DFT results

Formula	Case	Theory	Remark	Energy to release H into an interstitial site 5.5 Å into ZnO, Fermi level at the ZnO conduction-band minimum [eV]
near-interface V_O–H complex for a-Al₂O₃ on ZnO(112̄0)	0.5 Å deep in ZnO, measured from interface 1	DFT (r2SCAN)	one site in one model; not checked against measurements	1.53